DFT results

## SnGe3 (#8), +3% shear strain between [001] and [100]
GFN1-xTB (tight binding) results
energy relative to the unstrained cell: 1.739 meV/atom
shear stress: 0.699 GPa

## Ba2ZrPbO6 (#123), P4/mmm order with 67% unlike pairs
PBE results
calculated band gap: 1.1 eV